- monoclinic Ge1 Hf1 Na2 Se4 [#10], neutral antisite hafnium on the sodium sublattice (HfNa) (site 1 of 2), 32-atom cell, chemical potentials of the pure elements: PBEsol formation energy 1.25 eV
- tetragonal Al1 Ta5 W4 (110) [#123], 4.6 Å thick film: r2SCAN+SOC (remark: doubtful: it includes the strain energy of another functional's geometry) surface energy 2.85 J/m²
- Na2TlAs [P21/m]: PBEsol theoretical gap between filled and empty levels 0.000 eV
- GeSi7 [C2/m], Sb substituting for Ge, 1 in 6: r2SCAN (remark: doubtful: the k-mesh, or the interpolation on it, may be too coarse) lattice constant a 6.697 Å, lattice constant b 3.876 Å, lattice constant c 25.48 Å